At the PBEsol with a finer k-mesh on r2SCAN+rVV10 geometries level, a shorted capacitor with a tetragonal BaTiO3 (001) ferroelectric layer (P4mm) on SrRuO3(001) with SrO termination and under Al(001) (film of 17 cation planes, TiO2-terminated on both sides, cubic SrRuO3 perovskite and fcc aluminum adopting the film's in-plane lattice, abrupt single-domain model, polarized away from the top interface) (remark: the same calculation in HSE06 missed its lab check; an electrode reconstructed; sensitive to spin; carriers spilled into the film in r2SCAN+rVV10, so barriers and fields reflect a pinned band edge, not the interface) shows an electron barrier height for polarization directed away from the interface of -0.24 eV, an E_C − E_F at the interface that the polarisation points towards of 0.12 eV, a hole injection barrier at the electrode from which the polarization points away of 2.07 eV and a p-type Schottky barrier with polarisation pointing towards the interface of 1.72 eV.

At the rev-vdW-DF2 level, TiSi2(131) (C54 structure) with mixed Si/Ti termination and subsurface interstitial O (a < b < c, areal density 1.4 O nm⁻², lowest-energy site between 2.15 and 4.3 Å deep) shows a maximum host-atom displacement of 0.92 Å and a host-lattice distortion energy E_dist of 1.27 eV.

At the PBEsol ΔSCF on r2SCAN+rVV10 geometries level, a surface Ta atom (bonded to 5 N, and to F of the adsorbate; 0.5 Å below the adsorbate-free surface's top heavy atom) beside reacted CF (split into C (on N and Ta) and F (on Ta)) on clean (100) facet of the cubic polymorph of TaN (distorted structure) (adsorption density 0.65 nm⁻²) (remark: its lab check passed, but had no case like this; the thin slab distorts; the surface is metastable, as it has a lower form; the slab is probably too thin, so it may be 0.4 eV off; other products may be lower) shows a Ta 4f7/2 BE shift from the substrate signal of 0.26 eV.

At the PBEsol on r2SCAN geometries level, platinum substituting for carbon (PtC) in cubic ZrC (Fm-3m, cubic) (rich limits from the elemental reference phases or the onset of spontaneous vacancy formation, neglecting secondary compound phases) (remark: not checked against measurements) shows a defect formation energy of dissolved Pt, Zr-rich chemical potentials, bulk Pt reference of 2.51 eV and a defect formation energy of dissolved Pt, C-rich chemical potentials, bulk Pt reference of 3.48 eV.

According to PBEsol (partly with r2SCAN force constants) + T-matrix and Boltzmann transport, substitutional Cu on the B site in zinc-blende BP (F4̄3m, no. 216) (defects of charge -2 at 1 × 10²⁰ cm⁻³, no scattering by free electrons or holes) (remark: the same calculation in r2SCAN missed its lab check on dopants that give free carriers; from a small supercell, whose images affect the defect strongly) has a lattice thermal conductivity κ_L at 200 K of 251 W m-1 K-1, a lattice thermal conductivity κ_L at 400 K of 121 W m-1 K-1 and a lattice thermal conductivity κ_L at 600 K of 86.6 W m-1 K-1.

According to r2SCAN, an In atom (bonded to 5 O at 2.05 to 2.29 Å) in amorphous indium-zinc oxide (5:1 In:Zn) (defect-free, melt-quenched sample 3) (remark: such values missed their lab check, which had only other elements; a learned potential made the glass) has a ¹¹⁵In quadrupole coupling C_Q (eQV_zz/h) of -163 MHz and a quadrupole asymmetry parameter η of 0.62.

At the r2SCAN on HSE06 geometries level, the calcium-chlorine pair (CaZr–ClO) in monoclinic ZrO2 (charge 0, spin 1/2, on the O site with 3 Zr at a mean 2.09 Å, about C1 symmetry, nucleus: Ca with 6 O at 2.17 to 2.44 Å and 1 Cl at 2.59 Å, part of the defect, 2.31 Å from the atom with the most spin) (remark: this charge is never the stable one) shows a C_Q(⁴³Ca) of -2.14 MHz and a Voronoi spin population of the atom of -0.001 electrons.

According to PBEsol on HSE06 geometries, a gold interstitial defect (Au(i)) in GaN (charge +2, spin 1/2, about Cs symmetry, nucleus: Ga with 4 N at 1.90 to 2.01 Å and 1 Ga at 2.73 Å, 5.69 Å from the atom with the most spin) (remark: the isotropic part lacks core polarization) has a ⁶⁹Ga isotropic hyperfine coupling of -4.87 MHz and a b(⁶⁹Ga) (axial hf term, A∥ = a + 2b) of -0.32 MHz.

According to DLPNO-CCSD(T)/CBS//B3LYP-D4 plus ωB97M-V/SMD solvation with no outer waters, the aqueous-phase complexation reaction Sn(C2H4NO2)(OH)3(H2O) + C2H5NO2 ⇌ Sn(C2H4NO2)2(OH)2 + 2 H2O (ligand, in any protonation state: glycinate) (remark: not checked against measurements, and ωB97M-V/SMD's mean absolute error on binding constants is 9.3 log units) has a base-10 logarithm of the equilibrium constant at 25 °C of 7.4.

At the DD-RSH-CAM level, a potassium interstitial defect (K(i)) in cubic ordered Ga0.75Al0.25P (P-43m, cubic) (ordered alloy) (remark: the carriers may be the host's own; a lower state may be missing; a further charge may be stable; this method missed its lab check) shows a sole stable charge state of 1 e.

At the r2SCAN-D4/SMD//B3LYP-D4 with no outer waters and a literature proton hydration energy level, the aqueous equilibrium [Pd(SO4)(H2O)3] ⇌ [Pd(SO4)(OH)(H2O)2]⁻ + H⁺ (ligand, in any protonation state: sulfate) (remark: the same calculation in ωB97M-V/SMD missed its lab check; the method's mean absolute error on like measurements is 4.0 log units) shows a −log₁₀ K_a (T = 25 °C) of 2.9.

At the HSE06 level, interstitial carbon near the 4H-SiC(0001)/Al2O3 interface (3.1 Å from interface 1 on the amorphous Al2O3 side, Si face (0001) of 4H-SiC, q = +2: 1 Al + 2 O bonds, q = -4: 4 Al bonds) (remark: one site in one model; a metastable level; includes a wider rearrangement of the stack; the defect moves or rebonds away from this site; its depth differs with its charge; this method missed its lab check) shows a -2/-3 trap level above the valence band edge of 4H-SiC of 1.31 eV, a -2/-3 ionization level below the CBM of 4H-SiC of 1.83 eV, a -2/-3 trap level above the valence band edge of amorphous Al2O3 of 3.20 eV and an E_CBM(a-Al2O3) − ε(-2/-3) of 2.23 eV.

According to PBEsol on HSE06 geometries, the boron-selenium pair (BSi–SeSi) in Si (charge 0, spin 1/2, about Cs symmetry, nucleus: Se with 1 B at 2.38 Å and 3 Si at 2.51 to 2.54 Å, part of the defect, 2.53 Å from the atom with the most spin) (remark: probably depends on the cell's size; the isotropic part lacks core polarization; in a test radical the isotropic part was over 25% off the all-electron value) has an isotropic ⁷⁷Se hyperfine coupling constant of 1247 MHz and an axial part b of the ⁷⁷Se hyperfine interaction (A∥ = a_iso + 2b) of 1.85 MHz.

According to binary-encounter-Bethe (BEB) theory on G0W0 levels//ωB97X-D3(BJ), gaseous Se(OEt)2 (name: diethoxoselenium) (remark: not checked against measurements) has a total cross section for ionization by electron impact at 70 eV of 19.3 Å², a total cross section for ionization by electron impact at 100 eV of 18.9 Å², a total cross section for ionization by electron impact at 200 eV of 15.1 Å², a total cross section for ionization by electron impact at 500 eV of 8.91 Å² and a total cross section for ionization by electron impact at 1000 eV of 5.41 Å².

At the CCSD(T)//ωB97X-D3(BJ) level, the loss of Cl⁻ from WFCl5 on gas-phase electron attachment to leave neutral WFCl4 (remark: not checked against measurements; some of this molecule's thresholds have a large triples correction) shows a thermochemical onset at 0 K of -1.35 eV.

According to RPBE, Ni substituting for Al at the Σ3 (112)[1-10] symmetric tilt grain boundary in L12 Al3Sc (one solute atom per 1.64 nm²) (remark: not checked against measurements) has a segregation energy at the most stable site, relative to a substitutional site in bulk Al3Sc (negative = favorable segregation) of -0.12 eV.